With PBEsol, we obtain for cubic barium hexaboride (space group Pm-3m, no. 221) (biaxially strained by -2.4% in the (110) plane) a calculated density of 4.570 g/cm^3, an avg. NN distance r<sub>NN</sub> of 1.898 angstrom, a minimum first-shell distance around B of 1.681 angstrom, a longest center-to-vertex distance in the B coordination polyhedron of 1.775 angstrom and an out-of-plane strain normal to (110) of 1.027 %. Measurements on unstrained BaB6 (cubic, Pm-3m) find a density of 4.36 g/cm³ (289 K).

Calculations on cubic KLaTi<sub>2</sub>O<sub>6</sub> (space group Fm-3m, no. 225) with PBEsol yield a calculated density of 5.229 g/cm^3, an avg. NN distance r<sub>NN</sub> of 2.104 angstrom, a length of lattice vector a of 7.773 angstrom and a minimum pair distance r<sub>min</sub> around Ti sites of 1.943 angstrom.

With PBEsol, we obtain for trigonal Ge<sub>2</sub>Au<sub>2</sub>Te<sub>5</sub> (space group P3m1, no. 156) (ordered P3m1 structure with 14% unlike-atom pairs) a calculated density of 8.607 g/cm^3, an avg. NN distance r<sub>NN</sub> of 2.805 angstrom, a length of lattice vector a of 4.101 angstrom and a lattice parameter c of 31.18 angstrom.

With PBE, we obtain for orthorhombic indium borate (space group Pmmn, no. 59) a calculated density of 5.012 g/cm^3, an avg. NN distance r<sub>NN</sub> of 1.503 angstrom, a length of lattice vector a of 3.545 angstrom, a b of 5.211 angstrom, a lattice parameter c of 6.228 angstrom and an average nearest-neighbor distance at the 12-coordinate In site of 2.652 angstrom.

Calculations on ZrTeO4 (space group Cmmm) with PBEsol yield a calculated density of 5.801 g/cm^3, an avg. NN distance r<sub>NN</sub> of 2.113 angstrom, a length of lattice vector a of 6.975 angstrom, a b of 7.024 angstrom, a lattice parameter c of 3.305 angstrom and an average nearest-neighbor distance at the 6-coordinate Zr site of 2.108 angstrom.

With PBE, we obtain for zinc-blende GaN (space group F-43m) a calculated density of 5.907 g/cm^3, an avg. NN distance r<sub>NN</sub> of 1.970 angstrom, a length of lattice vector a of 4.549 angstrom and a minimum pair distance r<sub>min</sub> around Ga sites of 1.970 angstrom. Experimentally, GaN (F-43m) has a density of 6.095 g/cm³ (zincblende) and a = 4.52 Å (3C, 298 K).

With PBEsol, we obtain for KAgTa2O6 (space group R32) a calculated density of 8.094 g/cm^3, an avg. NN distance r<sub>NN</sub> of 2.111 angstrom, a length of lattice vector a of 5.583 angstrom, a lattice parameter c of 13.79 angstrom and an average nearest-neighbor distance at the 6-coordinate K site of 2.747 angstrom.

With r2SCAN, we obtain for B2 ZrPd a calculated density of 8.816 g/cm^3, an avg. NN distance r<sub>NN</sub> of 2.892 angstrom, a length of lattice vector a of 3.339 angstrom and an average nearest-neighbor distance at the 8-coordinate Zr site of 2.892 angstrom.

With r2SCAN, we obtain for RuPdNiSi6 (space group Imm2) a calculated density of 5.534 g/cm^3, an avg. NN distance r<sub>NN</sub> of 2.362 angstrom, a length of lattice vector a of 3.873 angstrom, a b of 5.703 angstrom, a lattice parameter c of 11.81 angstrom and an average nearest-neighbor distance at the 8-coordinate Ru site of 2.436 angstrom.

Calculations on CrMo7N8 (space group P3m1) with PBE yield a calculated density of 8.737 g/cm^3, an avg. NN distance r<sub>NN</sub> of 2.117 angstrom, a length of lattice vector a of 5.720 angstrom, a lattice parameter c of 5.606 angstrom and an average nearest-neighbor distance at the 6-coordinate Cr site of 2.129 angstrom.

Calculations on cubic MnPdNiIn (space group F-43m, no. 216) with PBEsol yield a calculated density of 9.551 g/cm^3, an avg. NN distance r<sub>NN</sub> of 2.664 angstrom, a length of lattice vector a of 6.152 angstrom and an average nearest-neighbor distance at the 8-coordinate Pd site of 2.664 angstrom.

Calculations on tetragonal AgLuO<sub>2</sub> (space group I4<sub>1</sub>/amd, no. 141) with PBE yield a calculated density of 9.236 g/cm^3, an avg. NN distance r<sub>NN</sub> of 2.271 angstrom, a length of lattice vector a of 4.536 angstrom, a lattice parameter c of 11.00 angstrom and an average nearest-neighbor distance at the 6-coordinate Lu site of 2.299 angstrom.

Calculations on Pd4VSi (space group Pmmn) with PBE (remark: not the ground state) yield a calculated density of 9.509 g/cm^3, an avg. NN distance r<sub>NN</sub> of 2.521 angstrom, a length of lattice vector a of 4.306 angstrom, a b of 5.482 angstrom, a lattice parameter c of 7.468 angstrom and an average nearest-neighbor distance at the 11-coordinate V site of 2.727 angstrom.

Calculations on rhombohedral Al<sub>4</sub>Te<sub>3</sub> (space group R-3m, no. 166) with PBEsol yield a calculated density of 4.897 g/cm^3, an avg. NN distance r<sub>NN</sub> of 2.858 angstrom, a length of lattice vector a of 3.997 angstrom, a lattice parameter c of 36.09 angstrom and an average first-shell bond length around the Al site of 2.854 angstrom.

With LDA, we obtain for rutile tungsten dioxide a calculated density of 11.03 g/cm^3, a length of lattice vector a of 4.939 angstrom, a lattice parameter c of 2.665 angstrom and an average nearest-neighbor distance at the 6-coordinate W site of 2.008 angstrom. Experiment gives WO2 (δ, P21/c) a density of 10.82 g/cm³ (theoretical (X-ray) density).

With PBEsol, we obtain for tetragonal RuCoGeSi (space group P4mm, no. 99) a calculated density of 8.986 g/cm^3, an avg. NN distance r<sub>NN</sub> of 2.463 angstrom, a length of lattice vector a of 2.917 angstrom, a lattice parameter c of 5.664 angstrom and an average nearest-neighbor distance at the 13-coordinate Co site of 2.618 angstrom.

With PBE, we obtain for InAl3P2Sb2 (space group Pm) a calculated density of 3.954 g/cm^3, an avg. NN distance r<sub>NN</sub> of 2.505 angstrom, a length of lattice vector a of 6.851 angstrom, a b of 4.178 angstrom, a lattice parameter c of 7.354 angstrom and a conventional-cell β of 90.46 °.

Calculations on cubic CsPbF3 (space group Pm-3m) (-1% uniaxial strain along [001]) with PBEsol yield a calculated density of 5.987 g/cm^3, an avg. NN distance r<sub>NN</sub> of 2.590 angstrom, a minimum first-shell distance around Pb of 2.378 angstrom, a longest center-to-vertex distance in the Pb coordination polyhedron of 2.406 angstrom and a mean ε<sub>trans</sub> of 0.186 %. Experiment gives unstrained CsPbF3 (Pm-3m) a density of 6 g/cm³.

Calculations on rhombohedral NaGaSeTe (space group R3m, no. 160) with PBE+D3(BJ) yield a calculated density of 4.125 g/cm^3, an avg. NN distance r<sub>NN</sub> of 2.748 angstrom, a length of lattice vector a of 4.251 angstrom, a lattice parameter c of 23.10 angstrom and an average nearest-neighbor distance at the 4-coordinate Na site of 2.866 angstrom.

Calculations on HfGeO4 (space group P4/nbm) with PBEsol yield a calculated density of 8.554 g/cm^3, an avg. NN distance r<sub>NN</sub> of 1.869 angstrom, a length of lattice vector a of 5.098 angstrom, a lattice parameter c of 4.708 angstrom and an average nearest-neighbor distance at the 6-coordinate Hf site of 2.188 angstrom.

Calculations on cubic NaBaZrBiO<sub>6</sub> (space group F-43m, no. 216) (biaxially strained by -0.5% in the (001) plane) with PBEsol yield a calculated density of 6.490 g/cm^3, an avg. NN distance r<sub>NN</sub> of 2.236 angstrom, a minimum first-shell distance around O of 2.057 angstrom, a longest center-to-vertex distance in the O coordination polyhedron of 2.092 angstrom and an out-of-plane strain normal to (001) of 0.225 %.

Calculations on Sr2HfSnO6 (space group P4/mmm) with PBE yield a calculated density of 6.703 g/cm^3, an avg. NN distance r<sub>NN</sub> of 2.224 angstrom, a length of lattice vector a of 4.140 angstrom, a lattice parameter c of 8.217 angstrom and an average nearest-neighbor distance at the 6-coordinate Sn site of 2.058 angstrom.

With PBEsol, we obtain for tetragonal scandium tantalate (space group P-4m2, no. 115) a calculated density of 7.726 g/cm^3, an avg. NN distance r<sub>NN</sub> of 2.015 angstrom, a length of lattice vector a of 3.484 angstrom, a lattice parameter c of 5.134 angstrom and an average nearest-neighbor distance at the 4-coordinate Sc site of 2.051 angstrom.

Calculations on CoSi (space group F-43m) with PBE yield a calculated density of 4.393 g/cm^3, an avg. NN distance r<sub>NN</sub> of 2.202 angstrom, a length of lattice vector a of 5.086 angstrom and a minimum pair distance r<sub>min</sub> around Co sites of 2.202 angstrom. Experiment gives CoSi (P213) a density of 6.582 g/cm³ (X-ray).

Calculations on trigonal ordered GeS<sub>1.4</sub>Se<sub>0.6</sub> (space group P3m1, no. 156) with PBE+D3(BJ) yield a calculated density of 4.510 g/cm^3, an avg. NN distance r<sub>NN</sub> of 2.460 angstrom, a length of lattice vector a of 3.465 angstrom, a lattice parameter c of 29.19 angstrom and an average nearest-neighbor distance at the 6-coordinate Ge site of 2.463 angstrom.

Calculations on tetragonal WTeO<sub>6</sub> (space group P4/mmm, no. 123) with PBEsol yield a calculated density of 6.211 g/cm^3, an avg. NN distance r<sub>NN</sub> of 1.893 angstrom, a length of lattice vector a of 3.793 angstrom, a lattice parameter c of 7.572 angstrom and an average nearest-neighbor distance at the 6-coordinate Te site of 1.897 angstrom.

With PBE, we obtain for CuPt-ordered In<sub>0.5</sub>Ga<sub>0.5</sub>As a calculated density of 5.208 g/cm^3, an avg. NN distance r<sub>NN</sub> of 2.537 angstrom, a length of lattice vector a of 4.220 angstrom, a lattice parameter c of 20.74 angstrom and an average nearest-neighbor distance at the 4-coordinate As site of 2.588 angstrom.

With PBEsol, we obtain for tetragonal ZnFeO<sub>2</sub> (space group P4/mmm, no. 123) a calculated density of 6.523 g/cm^3, an avg. NN distance r<sub>NN</sub> of 2.111 angstrom, a length of lattice vector a of 2.985 angstrom, a lattice parameter c of 4.378 angstrom and an average nearest-neighbor distance at the 6-coordinate Fe site of 2.137 angstrom.

With PBEsol, we obtain for rutile-type manganese(II) fluoride a calculated density of 3.890 g/cm^3, an avg. NN distance r<sub>NN</sub> of 2.112 angstrom, a length of lattice vector a of 4.891 angstrom, a lattice parameter c of 3.317 angstrom and an average nearest-neighbor distance at the 6-coordinate Mn site of 2.128 angstrom. In experiments on it, the density is 3.93 g/cm³ (tetragonal) and a = 4.873, c = 3.31 Å (rutile).

With r2SCAN, we obtain for cubic yttria (biaxially strained by +2.4% in the (001) plane) a calculated density of 4.911 g/cm^3, an avg. NN distance r<sub>NN</sub> of 2.270 angstrom, a minimum first-shell distance around Y of 2.262 angstrom, a longest center-to-vertex distance in the Y coordination polyhedron of 2.361 angstrom and an out-of-plane strain normal to (001) of -2.496 %. In experiments on unstrained Y2O3 (cubic, Ia-3), the density is 5.03 g/cm³ (X-ray density).

Calculations on trigonal BiSb<sub>2</sub>Se<sub>3</sub> (space group P3m1, no. 156) with PBE+D3(BJ) yield a calculated density of 6.907 g/cm^3, an avg. NN distance r<sub>NN</sub> of 2.881 angstrom, a length of lattice vector a of 4.134 angstrom, a lattice parameter c of 22.40 angstrom and an average first-shell bond length around the Se site of 3.018 angstrom.

With LDA, we obtain for rhombohedral CSi<sub>3</sub> (space group R-3m, no. 166) a calculated density of 2.742 g/cm^3, an avg. NN distance r<sub>NN</sub> of 1.895 angstrom, a length of lattice vector a of 6.956 angstrom, a lattice parameter c of 8.347 angstrom and an average nearest-neighbor distance at the 4-coordinate C site of 1.895 angstrom.